crystal  symmetry  system  theory  remark  result  experimental value
Ga2Al2Sb3P7  No. 44  -  DFT-LDA  -  electronic density of states near the Fermi level (within about 0.4 eV) 0.283 states/eV per atom  -
Ba2MnO3  No. 71  -  HSEsol  -  lowest optical-branch frequency at the BZ center (negative for an imaginary mode) 97.19 cm-1  -
1T-platinum disulphide  -  +3% biaxial strain in the (10-10) plane  r2SCAN+D3(BJ)  -  E_strained − E_unstrained 11.71 meV/atom; mean biaxial stress (tension positive) 3.264 GPa  -
Y2VBiO8  I-4m2  -  DFT (PBEsol)  -  average volume per atom 14.3 A^3/atom  -
B2NSb  No. 160  -  DFT (PBEsol)  -  electronic density of states near the Fermi level (within about 0.2 eV) 0.160 states/eV per atom  -
CsRbS2  No. 44  -  DFT (PBEsol)  -  direction-averaged hole mass mh (harmonic mean) 2.135 mₑ; GH 4.66 GPa; Young's modulus E in the Hill approximation 12.64 GPa; Poisson's ratio νH in the Hill approximation 0.356; longitudinal sound speed in the polycrystalline material 2.619 km/s  -
C40 tungsten silicide  -  -  evGW@r2SCAN  doubtful: the gap is so narrow that the bands may be crossed or inverted  calculated bandgap energy 0.10 eV  WSi2 (hexagonal, P6222): band gap 0.4 eV (film, thermal gap from intrinsic region above 800 K, metastable phase, sheet resistivity vs temperature)
Hf3Sc3Ru4Ga2  No. 139  -  HSE06 hybrid DFT  -  electronic density of states near the Fermi level (within about 0.4 eV) 0.197 states/eV per atom; GH 92.98 GPa; Young's modulus E in the Hill approximation 231.4 GPa; frequency of the highest optical mode at Γ in the computed cell 301.4 cm-1; mixing enthalpy with respect to P4/mmm Sc3Ru2Ga and P4/mmm Hf3Ru2Ga -83.52 meV/atom; Poisson's ratio νH in the Hill approximation 0.245  -
ZnIrF6  No. 148  -  PBEsol+U+SOC  -  magnetic moment 0.00 μ_B/atom  -
Nb6InSn  No. 200  +1% uniaxial strain along [001]  HSE06 hybrid DFT  -  calculated bandgap energy 0.00 eV  -
Hf2TaVS4Se4  No. 12  -  DFT-LDA  -  magnetic moment 0.15 μ_B/atom  -
Mn2BiS  R-3m  -  HSE06 hybrid DFT  -  electronic density of states near the Fermi level (within about 0.2 eV) 0.182 states/eV per atom; spin polarisation of the electronic states near the Fermi level 0.63 %; largest single-site spin moment (m_max) 4.572 μ_B  -